DFT results

crystal; case; method; remark; result
F_O in amorphous Ga-Zn oxide (Ga:Zn = 1:2); mean over sites, Fermi level at the conduction band minimum, against ½F2 and ½O2; HISS; "a learned potential made the glass; not checked against measurements"; formation energy (charge +1) -0.14 eV
the gas-phase dissociative electron attachment e⁻ + YH(tBu)2 → Y(tBu)2⁻ (rearranged) + H; -; ωB97M-V//ωB97X-D3(BJ); not checked against measurements; thermochemical threshold energy at 0 K 2.33 eV